Computed values

* monoclinic ordered Hf0.4Zr0.6N (C2/m), As-for-N substitution (next to 3 Hf and 3 Zr), 1-in-15 replacement: DFT-PBE lattice constant a 5.682 angstrom, b 3.282 angstrom, unit-cell edge length c 13.56 angstrom, ⟨dNN⟩ (dopant site, 6-fold coordination) 2.549 angstrom, change in average atomic volume 4.506 %
* rhombohedral Zn7S4Se2Te (R3m), Bi-for-Zn substitution (site 5 of 7), 1-in-21 replacement: DFT-r2SCAN lattice constant a 3.965 angstrom, unit-cell edge length c 68.51 angstrom, ⟨dNN⟩ (dopant site, 4-fold coordination) 2.871 angstrom, change in average atomic volume 2.388 %
* trigonal ordered Zn0.5Hg0.5S0.5Te0.5 (P3m1): DFT-r2SCAN lattice constant a 4.258 angstrom, unit-cell edge length c 6.946 angstrom
* monoclinic ordered GaAs0.25P0.25Sb0.5 (Pm), S-for-P substitution, 1-in-4 replacement: DFT-r2SCAN lattice constant a 6.764 angstrom, b 4.187 angstrom, unit-cell edge length c 7.108 angstrom, ⟨dNN⟩ (dopant site, 4-fold coordination) 2.496 angstrom, change in average atomic volume 0.862 %